r2SCAN+rVV10 run on CsAs4O6I [P6/mmm], at 300 K finished: lattice thermal conductivity within one 100 nm grain (a) = 6.4 W/(m K), lattice thermal conductivity within one 100 nm grain (b) = 6.4 W/(m K), lattice thermal conductivity within one 100 nm grain (c) = 0.81 W/(m K)